Calculated properties

r²SCAN+rVV10 predicts that an unsupported 6-cation-layer (001) slab cleaved from ferroelectric o-HfO₂ (Pca21) (polar c axis, OH⁻ groups added to the positive face and H⁺ ions to the negative face, 1 of each per 26 Å² surface cell) (remark: not checked against measurements) has a spacing between cation layers 1 and 2 (counted from the polarization's positive face) of 2.419 Å, a spacing between cation layers 2 and 3 (counted from the polarization's positive face) of 2.505 Å, a spacing between cation layers 3 and 4 (counted from the polarization's positive face) of 2.506 Å, a spacing between cation layers 4 and 5 (counted from the polarization's positive face) of 2.530 Å and a spacing between cation layers 5 and 6 (counted from the polarization's positive face) of 2.486 Å.
r²SCAN+rVV10 gives a freestanding (110)-oriented tetragonal ZrO₂ (P42/nmc) thin film with a thickness of 6 cation layers (indexed with a = 3.6 Å, b = 3.6 Å, c = 5.2 Å, coverage of 1 HCl per 26 Å² on each surface) (remark: not checked against measurements; the film left that phase as it relaxed, and what it became depends on the search) a spacing between cation layers 1 and 2 (counted from the surface, mean of both faces) of 2.662 Å, a spacing between cation layers 2 and 3 (counted from the surface, mean of both faces) of 2.657 Å and a spacing between cation layers 3 and 4 (counted from the surface, mean of both faces) of 2.658 Å.
r²SCAN+rVV10 predicts that a free-standing (101) film of 8 cation layers cut from polar orthorhombic (Pca21) Hf0.5Zr0.5O2 (polar axis c, Hf and Zr in alternate planes, with 1 × (Cl⁻ added on the positive face and H⁺ added on the negative face) per 37 Å² cell) (remark: not checked against measurements) has a spacing between cation layers 1 and 2 (counted from the polarization's positive face) of 1.633 Å, a spacing between cation layers 2 and 3 (counted from the polarization's positive face) of 1.885 Å, a spacing between cation layers 3 and 4 (counted from the polarization's positive face) of 1.758 Å, a spacing between cation layers 4 and 5 (counted from the polarization's positive face) of 1.863 Å, a spacing between cation layers 5 and 6 (counted from the polarization's positive face) of 1.776 Å and a spacing between cation layers 6 and 7 (counted from the polarization's positive face) of 1.909 Å.